First-principles data

## Cu4 Ni3 Ru1 (Cmm2)
BEEF-vdW results
remark: doubtful
cell volume per atom: 12 Å^3/atom

## F4 Tl2 Zn1 (I4/mmm), +1% biaxial strain in the (001) plane
DFT (PBEsol) results
cell volume per atom: 17 Å^3/atom

## Sn5Ge6C (Pm)
rSCAN results
remark: doubtful: it includes the strain energy of another functional's geometry
heat of formation: 0.3 eV per atom

## Ni1 Pd1 Pt1 Si2 (Pmc2₁), +2.4% biaxial strain in the (100) plane, other dimensions held
r2SCAN meta-GGA results
average nearest-neighbor distance ⟨dNN⟩: 2.416 angstrom
shortest center-to-vertex distance in the Si coordination polyhedron: 2.382 angstrom
largest Si–ligand distance in the first coordination shell: 3.110 angstrom

## Cd1 Cu3 Ga1 Mg1 (P6₃mc)
DFT (PBEsol) results
density of states within about 0.4 eV of the Fermi energy: 0.199 states/eV per atom

## Ga1 Rh6 Ta1 (P4/mmm)
r2SCAN meta-GGA results
cell volume per atom: 14 Å^3/atom

## Pb5SiO8 (P-1)
r²SCAN+rVV10 results
cell volume per atom: 15 Å^3/atom

## KYbBr3 (Pm-3m), +1.5% biaxial strain in the (111) plane
ωB97X results
cell volume per atom: 37 Å^3/atom